Calculated properties

orthorhombic Au2Zn3(100) (Fdd2) (9.2 Å film) was studied in AM05, where its E_vac − E_F equals 4.62 eV. tetragonal Ta4Mo(101) (I4/mmm) (9.5 Å film) was studied in HSEsol, where its E_vac − E_F equals 3.72 eV.